Computed values

Formula	Symmetry	Case	measured	Functional	Remark	Result
PdPt8	-	(110)-oriented slab, about 12 Å thick ({100} on the underlying cubic axes), with Ni for the outermost Pt	-	GGA-PBEsol	-	magnetization M 0.5 Bohr magnetons per atom
VNbTa2O10	Amm2	neutral O vacancy defect (site 1 of 6), 28-atom cell	-	HSE	-	theoretical max. energy gap near E_F 2.247 eV; theoretical HOMO-LUMO gap 2.247 eV; net spin magnetisation per cell 2 μB; largest atomic spin magnetic moment 0.774 μB
UB2O6	C2/c	2D slab, 1 layer	-	HSE12s	-	ionisation energy 9.7 eV
Ga6Ge5	R-3c	Al substituting for Ga, 1 in 36	-	GGA-PBEsol	-	substitution energy E_sub 0.0 eV
CaMg6Cu6	P6/mmm	neutral Mg vacancy (14-fold site), 39-atom cell	-	HSE	-	density of states within about 0.4 eV of the Fermi energy 0.340 states/eV per atom
TiTa2Ru4Al	P4/mmm	(110) surface, 6.6 Å film	-	HSEsol	doubtful: it includes the strain energy of another functional's geometry	specific surface energy 2.9 J/m^2
La6RhTe2	P31m	Hf substituting for La (14-fold site), 1 in 18	-	HSE	-	density of states within about 0.4 eV of the Fermi energy 0.808 states/eV per atom
CdI2	R-3m	2D slab, 4 layers	bulk CdI2 (hexagonal): band gap = 3.47 eV	rVV10	-	theoretical band gap 2.1 eV
AlY3N	Cmcm	(110) face, 10.2 Å film	-	HSE	-	density of states within about 0.4 eV of the Fermi energy 0.522 states/eV per atom
WAl5	P6322	As substituting for Al (site 2 of 3), 1 in 40	-	r²SCAN	-	lattice constant a 4.878 angstrom; lattice parameter c 8.813 angstrom; average nearest-neighbor distance at the 12-coordinate dopant site 2.797 angstrom; ΔV/V (per-atom volumes) 0.157 %
GaCoMo	F-43m	(110) face, 11.8 Å film	-	mBEEF	-	vacuum work function 4.5 eV
Al6Ni3Cu	Amm2	-	-	MACE-MPA-0 (machine-learned potential)	doubtful: the cell and its end members may not have kept one structure	Ni2Al3–Cu2Al3 mixing energy (I4/mmm endmembers as reference) 13.04 meV/atom
VKS2O8	C2/m	neutral interstitial H, 36-atom cell, from the pure elements	-	HSE	doubtful: it includes the strain energy of another functional's geometry	formation energy 1.3 eV
ReOF2	-	Bi substituting for Re in a sheet, 1 in 8	-	HSEsol	doubtful	theoretical max. energy gap near E_F 0.799 eV
Ga5P4Sb	I-4	(100) face, 17.6 Å film	-	r2SCAN+D3(BJ)	-	E_vac − E_CBM 3.5 eV
Al4Ga3AuBa2	P-4m2	-	-	r²SCAN	-	density of states within about 0.4 eV of the Fermi energy 0.325 states/eV per atom
Ca4S3	R-3m	(10-11) face, 6.8 Å film	-	N12	doubtful	density of states within about 0.2 eV of the Fermi energy 0.432 states/eV per atom
W2La2O9	P-1	Hf substituting for La (site 2 of 2), 1 in 4	-	r²SCAN	-	theoretical max. energy gap near E_F 3.163 eV; theoretical HOMO-LUMO gap 0.359 eV
Ta5Te4	I4/m	-	-	MACE-MPA-0 (machine-learned potential)	-	G_VRH 25.43 GPa; Hill Young's modulus E_H 55.19 GPa; c11 51.83 GPa; c12 40.41 GPa; c13 -4.77 GPa; c33 46.62 GPa
Al2CuAgTe4	I-42m	(100) face, 15.2 Å film	-	PBEsol+D3(BJ)	doubtful: it includes the strain energy of another functional's geometry	specific surface energy 1.2 J/m^2
Ru2Sc3Mg	P4/mmm	(110) face, 9.1 Å film	-	HSE	doubtful	density of states within about 0.2 eV of the Fermi energy 0.586 states/eV per atom
V6Ta7	R-3m	-	-	PET-MAD-S 1.6 (machine-learned potential)	-	G_VRH 72.27 GPa; Hill Young's modulus E_H 188.9 GPa; c11 255.6 GPa; c12 120.9 GPa; c13 113.0 GPa; c33 263.1 GPa
VAg2KO4	I-42m	(100) face, 11.6 Å film	-	LDA	-	ionisation energy 5.7 eV
Zn2RuHf3	-	(110)-oriented slab, about 9 Å thick, with Co for the outermost Ru	-	GGA-PBEsol	-	vacuum work function 4.2 eV